At the rev-vdW-DF2 level, Hf5 O2 Zn2 Zr1 (Amm2, #38) (pressure: 4 GPa) shows a density of states within about 0.2 eV of the Fermi energy of 0.636 states/eV per atom.

According to SOGGA11, F5 Mn1 Tl2 (P4/mmm, #123) has a density of states within about 0.2 eV of the Fermi energy of 0.194 states/eV per atom, a spin polarisation of the electronic states near the Fermi level of 100 % and a largest atomic spin magnetic moment of 3.638 μ_B.

According to TPSS, Co1 Hf3 Ni2 Si3 (P3m1, #156) (+4.5% uniaxial deformation along [0001]) has a density of states within about 0.2 eV of the Fermi energy of 0.668 states/eV per atom.

At the HSE06 level, Ir1 O2 (P4₂/mnm, #136) (+1.12% [100]/[001] shear strain) shows a density of states within about 0.2 eV of the Fermi energy of 0.374 states/eV per atom, a strain-induced change in total energy of 0.513 meV atom⁻¹ and a shear stress τ of 1.413 GPa.

At the PBEsol level, Co2 Li1 Zr2 (Immm, #71) (-1% uniaxial deformation along [010]) (remark: doubtful: the average over energy may be far from the value at the Fermi level itself, and can even change the other way) shows a density of states within about 0.2 eV of the Fermi energy of 0.800 states/eV per atom.

According to HSE12, Al2 Au1 Pd6 (Fmmm, #69) has a density of states within about 0.2 eV of the Fermi energy of 0.254 states/eV per atom.

At the rev-vdW-DF2 level, Ni1 Ru3 (Pmm2, #25) shows a density of states within about 0.2 eV of the Fermi energy of 1.038 states/eV per atom and an avg. Fermi velocity vF of 3.495 10⁵ m/s.

According to HSE06, Co3 Mo1 Ru6 (P3m1, #156) ((101̄0) plane strained biaxially by +3%) (remark: doubtful: the cells may be in different spin or electronic states, so their differences needn't come from the stated change) has a density of states within about 0.2 eV of the Fermi energy of 0.580 states/eV per atom, a spin polarisation of the electronic states near the Fermi level of -4.41 % and a largest atomic spin magnetic moment of 2.212 μ_B.

At the PBEsol level, V1 W2 (I4/mmm, #139) shows a density of states within about 0.2 eV of the Fermi energy of 0.434 states/eV per atom and an avg. Fermi velocity vF of 7.124 10⁵ m/s.

According to PBEsol, Ni5 Sc1 (P6/mmm, #191) (+6.75% [11̄00]/[112̄0] shear strain) has a density of states within about 0.2 eV of the Fermi energy of 1.062 states/eV per atom, a spin polarisation of the electronic states near the Fermi level of -16.60 %, a largest atomic spin magnetic moment of 0.303 μ_B, a strain-induced change in total energy of 14.31 meV atom⁻¹ and a shear stress τ of 5.438 GPa.

At the v2-sregTM level, Co1 Nb3 (P4/mmm, #123) (at the lattice parameters of Nb₃Ru) shows a density of states within about 0.2 eV of the Fermi energy of 0.798 states/eV per atom, an avg. Fermi velocity vF of 4.463 10⁵ m/s, a spin polarisation of the electronic states near the Fermi level of 24.04 % and a largest atomic spin magnetic moment of 1.392 μ_B.

According to PBEsol, alpha′-Ag₃In (Pm3̄m, #221) (+3.6% uniaxial deformation along [111]) has a density of states within about 0.2 eV of the Fermi energy of 0.294 states/eV per atom, an avg. Fermi velocity vF of 12.29 10⁵ m/s, a strain-induced change in total energy of 8.539 meV atom⁻¹ and an axial stress under uniaxial loading (tensile positive) of 3.841 GPa.

At the rev-vdW-DF2 level, Te2 Zr1 (P6₃mc, #186) shows a density of states within about 0.2 eV of the Fermi energy of 0.353 states/eV per atom.

According to r²SCAN, Ga1 Sn1 Ti4 (P6̄m2, #187) ((0001) plane strained biaxially by -0.5%) has a density of states within about 0.2 eV of the Fermi energy of 0.886 states/eV per atom, a strain-induced change in total energy of 0.967 meV atom⁻¹ and an average in-plane stress (tensile positive) of -1.570 GPa.

According to r2SCAN-L, As2 Mo1 (C2/m, #12) ((010) plane strained biaxially by +2%) has a density of states within about 0.2 eV of the Fermi energy of 0.376 states/eV per atom.

At the optPBE-vdW level, NbMo (C2/m) shows a density of states within about 0.2 eV of the Fermi energy of 0.663 states/eV per atom.